Calculated properties

According to r2SCAN with HSE06 band edges, the Mg self-interstitial in calcium magnesium silicide (space group Pnma) (remark: further charges may be stable) has a (2+/+) level relative to the valence band maximum of 0.24 eV, a (2+/+) level's depth below the conduction band minimum of 0.05 eV, a (+/0) level relative to the valence band maximum of 0.28 eV and a (+/0) level's depth below the conduction band minimum of 0.01 eV.
At the HSE06 hybrid DFT level, C on O's site next to Ti on Ga's site in beta-Ga2O3 (space group C2/m) (remark: the host may rearrange around C_O–Ti_Ga(+5); C_O–Ti_Ga(+5) may not be converged) shows a metastable (5+/4+) level relative to the valence band maximum of 1.99 eV and a metastable (5+/4+) level's depth below the conduction band minimum of 2.19 eV.
According to r2SCAN with HSE06 band edges, a Te substitutional on As in monoclinic zinc diarsenide (site 4e at 0.39 0.58 0.72) has an emission bandwidth at room temperature for hole capture by a center of charge 0 of 0.25 eV.
At the r2SCAN meta-GGA level, a (0 1 1) slab of MgCo6AsP3 (space group Amm2) (Mg termination above 2 Co and, on the other side, Co termination above AsP) shows an averaged surface energy E_surf of 1.81 J m-2 and a directionally averaged mean tensile surface stress f of 2.6 N/m.
At the r2SCAN with HSE06 band edges level, Ta2FePtSn2 (space group I-42d) shows a p-type doping limit above the VBM of 0.55 eV and an n-type doping limit below the CBM of 0.51 eV.
According to r2SCAN with HSE06 band edges, an As substitutional on O in B-tantalum(V) oxide (space group C2/c) (site 8f at 0.11 0.45 0.97) (remark: further charges may be stable) has an E_ZPL (hole capture, initial charge -1) of 3.50 eV, a dFC (hole capture, initial charge state -1) of 0.77 eV, an average phonon energy ⟨ħω⟩ for hole trapping at a defect of charge -1 of 58 meV, a lower bound on the HR factor for hole capture at charge -1 of 13.3, a classical barrier ΔEb for non-radiative hole capture in the -1 charge state of 2.40 eV and a vertical emission energy for radiative hole capture by the -1 state of 2.73 eV.
According to r2SCAN with HSE06 band edges, a vanadium-site vacancy in Ta9VO25 (space group I-4) (in the growth that favours it most) (remark: further charges may be stable) has an energy of formation for net charge -3 with the electron chemical potential at the VBM of 13.28 eV, an energy of formation for net charge -4 with the electron chemical potential at the VBM of 16.04 eV and an energy of formation for net charge -5 with the electron chemical potential at the VBM of 17.79 eV.
According to r2SCAN+rVV10, a (1 3 1) slab of β-tin(II) selenide (Sn termination above Se) has an outward relaxation of surface Sn atoms relative to the slab center of -0.16 Å.
According to r2SCAN meta-GGA, a neutral Mg-site vacancy in MgRuSn4 (space group I4/mcm) (Mg-rich) has a formation energy without structural relaxation of 0.67 eV and a Δμ_tot of 0.0 Bohr magnetons.
According to r2SCAN meta-GGA, Cu in dilute solid solution in Ta5B6 (space group Cmmm) (remark: it replaces B; with a chemical potential of -0.49 eV for the replaced atom) has a solution energy relative to the elemental solute of 1.47 eV.
According to r2SCAN with HSE06 band edges, a Mg substitutional on In in In2(CN2)3 (space group R-3c) (remark: further charges may be stable) has an unpaired-spin count for q = 0 of 1 and an unpaired-spin count for q = -1 of 0.00.
According to HSE06 hybrid DFT, a (0 1 0) slab of Sr2Ir(OH)8 (space group P2_1/c) (H termination above O, from the bulk band edges) has an E_vac − E_VBM of 5.3 eV.